Calculated properties

[harmonic transition-state theory on RPBE//rev-vdW-DF2] the reaction BF* + H* → HF* + B* on Rh(100): log10 of the forward rate coefficient in s⁻¹ per surface site at 200 °C, for unit coverages of the reactants = -8.1, log10 of the forward rate coefficient in s⁻¹ per surface site at 300 °C, for unit coverages of the reactants = -4.4, log10 of the forward rate coefficient in s⁻¹ per surface site at 400 °C, for unit coverages of the reactants = -1.8, base-10 logarithm of the per-site reverse rate constant in s⁻¹ at 300 °C and unit coverages = 5.4
[harmonic transition-state theory on optB88-vdW//rev-vdW-DF2] the reaction CH2C* + O* → CHC* + OH* on Ir(100) (remark: the same calculation in rev-vdW-DF2 missed its lab check on barriers; a stray imaginary mode, so a lower structure may lie near): log10 of the forward rate coefficient in s⁻¹ per surface site at 200 °C, for unit coverages of the reactants = 3.6, log10 of the forward rate coefficient in s⁻¹ per surface site at 300 °C, for unit coverages of the reactants = 5.4, log10 of the forward rate coefficient in s⁻¹ per surface site at 400 °C, for unit coverages of the reactants = 6.6, base-10 logarithm of the per-site reverse rate constant in s⁻¹ at 300 °C and unit coverages = 2.5
[harmonic transition-state theory on r2SCAN+rVV10//rev-vdW-DF2] formation of CH3* and OH* from CH3OH* on ruthenium (0001) precovered with PF3 at an areal density of 2.9 × 10¹⁴ cm⁻², 1.02 nm² surface supercell (remark: the same calculation in rev-vdW-DF2 missed its lab check on clean surfaces' barriers; the program warned about an electronic state): log10 of the forward rate coefficient in s⁻¹ at 200 °C = -3.2, log10 of the forward rate coefficient in s⁻¹ at 300 °C = -0.3, log10 of the forward rate coefficient in s⁻¹ at 400 °C = 1.8, base-10 logarithm of the per-site reverse rate constant in s⁻¹ at 300 °C and unit coverages = -9.4, log10 of the reactive sticking probability at 300 °C, assuming no blocking by the layer = -7.6
[harmonic transition-state theory on optB88-vdW//rev-vdW-DF2] the reaction Mo(PhEt)2* → Mo(PhEt)* + PhEt* on Mo(111), PhEt: ethylbenzene (remark: the same calculation in rev-vdW-DF2 missed its lab check on barriers; an adsorbate's ring lies on the surface, and has nearly left its metal): log10 of the forward rate coefficient in s⁻¹ at 200 °C = 11.5, log10 of the forward rate coefficient in s⁻¹ at 300 °C = 11.7, log10 of the forward rate coefficient in s⁻¹ at 400 °C = 11.9
[harmonic transition-state theory on optB88-vdW//rev-vdW-DF2] the reaction RuCl2(CO)2* → RuCl(CO)2* + Cl* on Al/Ru-terminated RuAl(110) (remark: the same calculation in rev-vdW-DF2 missed its lab check on barriers): log10 of the forward rate coefficient in s⁻¹ at 200 °C = 10.5, log10 of the forward rate coefficient in s⁻¹ at 300 °C = 10.9, log10 of the forward rate coefficient in s⁻¹ at 400 °C = 11.2, base-10 logarithm of the per-site reverse rate constant in s⁻¹ at 300 °C and unit coverages = 9.6
[harmonic transition-state theory on r2SCAN+rVV10//rev-vdW-DF2] CH3CH* dissociation to CH2CH* and H* on C54-phase TiSi2(131) with mixed Si/Ti termination (indexed with a < b < c) (remark: the same calculation in rev-vdW-DF2 missed its lab check on barriers): log10 of the forward rate coefficient in s⁻¹ at 200 °C = 6.4, log10 of the forward rate coefficient in s⁻¹ at 300 °C = 7.5, log10 of the forward rate coefficient in s⁻¹ at 400 °C = 8.3, base-10 logarithm of the per-site reverse rate constant in s⁻¹ at 300 °C and unit coverages = 8.9
[harmonic transition-state theory on rev-vdW-DF2] reaction Co(acac)3* → Co(acac)2* + acac* on Co/Si-terminated CoSi(100) precovered with 14.1 Si per nm², 1.56 nm² cell, acac: acetylacetonate (remark: this method missed its lab check on clean surfaces' barriers; the surface itself rearranges; may be too fast, as any rise to the separated fragments isn't counted): log10 of the forward rate coefficient in s⁻¹ at 200 °C = 13.0, log10 of the forward rate coefficient in s⁻¹ at 300 °C = 13.1, log10 of the forward rate coefficient in s⁻¹ at 400 °C = 13.1
[harmonic transition-state theory on rev-vdW-DF2] reaction IrCl3* + Si* → IrCl2* + SiCl* on Si-terminated IrSi(011) (axes b < a < c) precovered with 7.6 Si per nm², 1.57 nm² surface supercell (remark: this method missed its lab check on clean surfaces' barriers; an adsorbed state may be short-lived; it may split as it lands; the surface itself rearranges; may be too fast, as any rise to the separated fragments isn't counted): log10 of the forward rate coefficient in s⁻¹ per surface site at 200 °C, for unit coverages of the reactants = 3.3, log10 of the forward rate coefficient in s⁻¹ per surface site at 300 °C, for unit coverages of the reactants = 5.0, log10 of the forward rate coefficient in s⁻¹ per surface site at 400 °C, for unit coverages of the reactants = 6.2
[harmonic transition-state theory on rev-vdW-DF2] the reaction SiCl4* → SiCl3* + Cl* on Si-terminated Mo3Si(110) precovered with 7.4 Cl per nm², 1.35 nm² cell (remark: this method missed its lab check on clean surfaces' barriers; the layer rearranges into a higher form than its reference, and a lower one may exist; may be too fast, as any rise to the separated fragments isn't counted): log10 of the forward rate coefficient in s⁻¹ at 200 °C = -6.5, log10 of the forward rate coefficient in s⁻¹ at 300 °C = -3.4, log10 of the forward rate coefficient in s⁻¹ at 400 °C = -1.1, log10 of the reactive sticking probability at 300 °C, assuming no blocking by the layer = -16.5
[harmonic transition-state theory on rev-vdW-DF2] CH2CHCH2* dissociation to CH2CHCH* + H* on the Si-terminated (011) surface of MnP-type RhSi, axes ordered b < a < c, with a precoverage of 10.1 Si per nm², 1.58 nm² surface supercell (remark: this method missed its lab check on clean surfaces' barriers; the surface itself rearranges; an adsorbed state may be short-lived; the search may have missed a lower arrangement of the layer): log10 of the forward rate coefficient in s⁻¹ at 200 °C = -4.2, log10 of the forward rate coefficient in s⁻¹ at 300 °C = -1.1, log10 of the forward rate coefficient in s⁻¹ at 400 °C = 1.1
[harmonic transition-state theory on optB88-vdW//rev-vdW-DF2] reaction Zr(C2H5)CpCl2* → ZrCpCl2* + C2H5* on Al-terminated D023-ZrAl3(110) (remark: the same calculation in rev-vdW-DF2 missed its lab check on barriers; a bond is so stretched that an adsorbate may be little more than its pieces): log10 of the forward rate coefficient in s⁻¹ at 200 °C = 12.5, log10 of the forward rate coefficient in s⁻¹ at 300 °C = 12.5, log10 of the forward rate coefficient in s⁻¹ at 400 °C = 12.5
[harmonic transition-state theory on r2SCAN+rVV10//rev-vdW-DF2] reaction Ni(tmeda)Cl* → NiCl* + tmeda* on Al-terminated NiAl(100), tmeda: tetramethylethylenediamine (remark: the same calculation in rev-vdW-DF2 missed its lab check on barriers; no saddle was found on the path): log10 of the forward rate coefficient in s⁻¹ at 200 °C = 7.6, log10 of the forward rate coefficient in s⁻¹ at 300 °C = 8.8, log10 of the forward rate coefficient in s⁻¹ at 400 °C = 9.6, base-10 logarithm of the per-site reverse rate constant in s⁻¹ at 300 °C and unit coverages = 11.1
[harmonic transition-state theory on r2SCAN+rVV10//rev-vdW-DF2] the reaction CH3CH2CH2* → CH3CH2CH* + H* on Si-terminated Mo5Si3(110) (remark: the same calculation in rev-vdW-DF2 missed its lab check on barriers; the barrier may be too low, as DFT didn't follow the whole path): log10 of the forward rate coefficient in s⁻¹ at 200 °C = 5.2, log10 of the forward rate coefficient in s⁻¹ at 300 °C = 6.6, log10 of the forward rate coefficient in s⁻¹ at 400 °C = 7.6, base-10 logarithm of the per-site reverse rate constant in s⁻¹ at 300 °C and unit coverages = 4.8
[harmonic transition-state theory on r2SCAN+rVV10//rev-vdW-DF2] the reaction CHCHCHCHCO* + O* → CCHCHCHCO* + OH* on Pt(111) (remark: the same calculation in rev-vdW-DF2 missed its lab check on barriers): log10 of the forward rate coefficient in s⁻¹ per surface site at 200 °C, for unit coverages of the reactants = -2.7, log10 of the forward rate coefficient in s⁻¹ per surface site at 300 °C, for unit coverages of the reactants = 0.1, log10 of the forward rate coefficient in s⁻¹ per surface site at 400 °C, for unit coverages of the reactants = 2.1, base-10 logarithm of the per-site reverse rate constant in s⁻¹ at 300 °C and unit coverages = -0.6
[harmonic transition-state theory on rev-vdW-DF2] reaction Hf(N(CH3)2)3(Cp)* → Hf(N(CH3)2)2(Cp)* + N(CH3)2* on Si-terminated HfSi(210) (axes b < c < a) (remark: this method missed its lab check on barriers; DFT didn't follow the whole path): log10 of the forward rate coefficient in s⁻¹ at 200 °C = 8.0, log10 of the forward rate coefficient in s⁻¹ at 300 °C = 8.7, log10 of the forward rate coefficient in s⁻¹ at 400 °C = 9.2, base-10 logarithm of the per-site reverse rate constant in s⁻¹ at 300 °C and unit coverages = -4.5, log10 of the reactive sticking probability at 300 °C = 0.0
[harmonic transition-state theory on optB88-vdW//rev-vdW-DF2] reaction Ni(dmap)2* → Ni(CH3N(CH3)CH2C(CH3)O)(dmap)* + H* on Ni/Si-terminated NiSi(111) precovered with 3.9 CH3 per nm², 1.54 nm² cell, dmap: 1-dimethylamino-2-propoxide (remark: the same calculation in rev-vdW-DF2 missed its lab check on clean surfaces' barriers; a bond is so stretched that an adsorbate may be little more than its pieces; the barrier may be far too high, as the path may not begin at the reactant's lowest pose; the layer rearranges into a higher form than its reference, and a lower one may exist; may be too fast, as any rise to the separated fragments isn't counted): log10 of the forward rate coefficient in s⁻¹ at 200 °C = -18.4, log10 of the forward rate coefficient in s⁻¹ at 300 °C = -12.6, log10 of the forward rate coefficient in s⁻¹ at 400 °C = -8.5
[harmonic transition-state theory on r2SCAN+rVV10//rev-vdW-DF2] dissociation of adsorbed CH3CCHCCH3 into adsorbed CH3CCHCCH2 and H on the Co/Si-terminated CoSi2(110) surface (remark: the same calculation in rev-vdW-DF2 missed its lab check on barriers): log10 of the forward rate coefficient in s⁻¹ at 200 °C = 2.8, log10 of the forward rate coefficient in s⁻¹ at 300 °C = 4.5, log10 of the forward rate coefficient in s⁻¹ at 400 °C = 5.7, base-10 logarithm of the per-site reverse rate constant in s⁻¹ at 300 °C and unit coverages = 6.3
[harmonic transition-state theory on rev-vdW-DF2] Al(CH3)3* → Al(CH3)2* + CH3* on Al/Al3Ti(110) (Al-terminated substrate, 17.1 added Al/nm²), 1.4 nm² surface supercell (remark: this method missed its lab check on clean surfaces' barriers; the surface itself rearranges): log10 of the forward rate coefficient in s⁻¹ at 200 °C = 11.5, log10 of the forward rate coefficient in s⁻¹ at 300 °C = 11.8, log10 of the forward rate coefficient in s⁻¹ at 400 °C = 12.0, base-10 logarithm of the per-site reverse rate constant in s⁻¹ at 300 °C and unit coverages = 10.0, log10 of the reactive sticking probability at 300 °C = -0.4
[harmonic transition-state theory on optB88-vdW//rev-vdW-DF2] SiBr2I* → SiBr2* + I* on the Mo/Si-terminated (110) surface of tetragonal MoSi2 (remark: the same calculation in rev-vdW-DF2 missed its lab check on barriers; further bonds break past the saddle): log10 of the forward rate coefficient in s⁻¹ at 200 °C = 11.0, log10 of the forward rate coefficient in s⁻¹ at 300 °C = 11.2, log10 of the forward rate coefficient in s⁻¹ at 400 °C = 11.4, base-10 logarithm of the per-site reverse rate constant in s⁻¹ at 300 °C and unit coverages = 8.1